Computed values

At the DFT (r2SCAN) level, nitrogen substituting for oxygen in amorphous indium gallium zinc oxide (In:Ga:Zn = 2:1:3) (remark: a learned potential made the glass; not checked against measurements, and a related check on crystals missed; a single hole may be bound too weakly) shows a standard deviation over sites of the transition level (+1/0) of 0.36 eV, a standard deviation over sites of the transition level (0/-1) of 0.38 eV, a standard deviation over sites of the transition level above valence band (+1/0) of 0.35 eV and a standard deviation over sites of the transition level above valence band (0/-1) of 0.37 eV.
At the HSE06 ΔSCF on r2SCAN geometries level, an O atom (neighbours Zn at 1.99 Å (which has 4 O), In at 2.13 Å (5 O), In at 2.19 Å (7 O), In at 2.37 Å (5 O); 2.57 Å from the defect) at an O vacancy holding two H (charge 0; as two H on metals; the missing O was bonded to 4 In; nearest metals In at 2.1 Å, In at 2.2 Å, In at 2.7 Å, In at 3.0 Å and In at 3.5 Å) in amorphous In-Zn oxide (In:Zn = 2:1) (remark: not checked against measurements; a learned potential made the glass; the structure isn't a minimum in HSE06) shows a core-level O 1s binding-energy shift (relative to its element's mean in the defect-free film) of -0.68 eV.
At the PBEsol ΔSCF on r2SCAN geometries level, a H–B defect pair (H_i–B_Ga) in gallium nitride (charge +1, atom: B with 3 N at 1.52 Å, part of the defect) (remark: such values missed their lab check, which had only other elements) shows a core-level B 1s binding-energy shift (relative to B on Ga's site at charge 0) of 0.25 eV.
According to hybrid DFT (HSE06), W-site Sc in free-standing 2H-WS2 single layer (remark: such values missed their lab check) has a transition level above valence band (+1/0) of -0.04 eV, a transition level below conduction band (+1/0) of 2.40 eV, a transition level relative to the vacuum level (+1/0) of -6.16 eV, a transition level above valence band (0/-1) of 0.99 eV, a transition level below conduction band (0/-1) of 1.37 eV and a transition level relative to the vacuum level (0/-1) of -5.12 eV.
At the a collision-limit estimate on ωB97M-V//PBE0-D3(BJ) level, the gas-phase reaction Si(iBu)F3 → SiF3 + iBu (remark: not checked against measurements) shows a log10 of an upper bound on the high-pressure rate constant in s⁻¹ (200 °C) of -26.5, a log10 of an upper bound on the high-pressure rate constant in s⁻¹ (300 °C) of -18.4 and a log10 of an upper bound on the high-pressure rate constant in s⁻¹ (400 °C) of -12.7.
According to r2SCAN+rVV10, the reaction Si-O + HF → Si-F + H-O of one molecule with one Si-O bond in amorphous SiO_x (x = 1.75) in a supercell of composition Si40O70 (at one 1.62 Å bond picked as typical, with the attacked Si bonded to 4 O, and the leaving O to 2 Si at an angle of 125° to the bond, with the molecule beside it, before it reacts) (remark: the glass is a bond-switching model) has a distance from the attacked Si to the leaving O of 1.62 Å, a distance from the attacked Si to the molecule's F of 3.60 Å, a distance from the molecule's F to the transferred H of 0.95 Å and a distance from the leaving O to the transferred H of 3.50 Å.
At the DFT (r2SCAN) level, nitrogen substituting for oxygen in amorphous indium gallium zinc oxide (In:Ga:Zn = 3:1:1) (charge +1, as N bonded to an O, with O bonded to Ga at 1.92 Å, In at 2.52 Å, and N bonded to Ga at 1.93 Å, In at 2.19 Å, In at 2.38 Å) (remark: a learned potential made the glass) shows a O-N bond length of 1.507 Å, a highest harmonic wavenumber of the defect's atoms, with the host held of 777 cm-1, a Bader charge of that O of -0.88 e and a Bader charge of that N of -0.86 e.
At the rev-vdW-DF2//r2SCAN+rVV10 level, ClF on α-cristobalite SiO2(101) with 4.9 single silanols per nm² (coverage 0.61 per nm², intact) (remark: the same calculation in r2SCAN+rVV10 missed its lab check) shows an adsorption energy (negative if bound) of -0.52 eV.
According to ωB97M-V//ωB97X-D3(BJ), gaseous NiCp2 (name: bis(cyclopentadienyl)nickel) has a change in the anion's energy on relaxing from the neutral's geometry (the anion is rearranged) of -0.45 eV.
According to DFT-PBEsol, an isolated Rh adatom on Rh(111) with 0.25 ML of Ni substituted into the surface layer (remark: functionals disagree on its spin; the added element's arrangement is assumed) has a distance to the nearest Ni atom (at its lowest site) of 2.32 Å, a height above the clean surface's outermost atom (at its lowest site) of 1.60 Å, a Bader charge (at its lowest site) of -0.04 e and a magnitude of its Hirshfeld spin moment (at its lowest site) of 0.44 μB.
At the rev-vdW-DF2//r2SCAN+rVV10 level, the removal of one surface atom as Cu(g) on initially clean Cu(111) after adsorption of 1.5 Br atoms per nm² (0.66 nm² cell) (remark: not checked against measurements; an upper bound) shows a removal energy (at the easiest site found, with any ligands taken from the surface) of 4.16 eV.
According to optB88-vdW//r2SCAN+rVV10, the reaction MoO2Cl* + H2 → MoHO2* + HCl on amorphous TiO2 with 4.1 OH per nm², carrying the product of O-H* + MoO2Cl2 → O-MoO2Cl* + HCl (1.46 nm² cell) (remark: not checked against measurements; one patch of a glass that a learned potential made; the precursor's own reaction is doubtful) has an activation barrier (from the adsorbed state) of 1.29 eV, a transition-state energy (relative to the separated reactants) of 1.23 eV, a reaction energy (from the separated reactants to the adsorbed products) of 0.73 eV, a reaction energy (from the separated reactants to the separated products) of 1.19 eV and a desorption energy of the gaseous product of 0.46 eV.
At the DD-RSH-CAM level, an interstitial N atom (N_i) in zinc telluride (remark: a lower state may be missing; this method missed its lab check) shows a highest stable charge of 1 e and a lowest stable charge of -3 e.
At the DFT (r2SCAN) level, the Σ3 (552)//(112) asymmetric tilt boundary about [1-10] in body-centered cubic molybdenum (remark: this method missed its lab check) shows a grain boundary energy of 1.959 J/m² and an excess volume per area of 0.25 Å.
At the r2SCAN+rVV10 level, rutile-phase TiO2 containing 2 Sc in place of Ti and 1 vacant O site per 8 formula units (lowest arrangement found, (110) film clamped to the lattice of MoO2, space group Cm) (remark: not checked against measurements; for one orientation of the dopants) shows an effective coordination number of Sc of 5, a largest displacement of Sc from its ideal site of 0.46 Å and a largest displacement of O from its ideal site of 0.22 Å.
At the ωB97X-D3(BJ) level, the transition state of the gas-phase reaction HfCpCl3 + Si(OCH3)(OSiH3)3 → Hf(OSi(OSiH3)3)Cl3 + cyclo[CH(CH3)CHCHCHCH] (singlet path; second reactant: a molecular model of a methoxy group; surface modeled: silica) (remark: another of the model's groups binds in the highest saddle, which may lie too low) shows a magnitude of the imaginary frequency of 628 cm-1, a Hf-O distance (additional bond between the two reactants) of 2.29 Å, a Hf-O Mayer bond order (additional bond between the two reactants) of 0.33, a C-C distance (additional bond between the two reactants) of 2.58 Å, a C-C Mayer bond order (additional bond between the two reactants) of 0.13 and a total Hirshfeld charge on the first reactant's atoms of -0.16 e.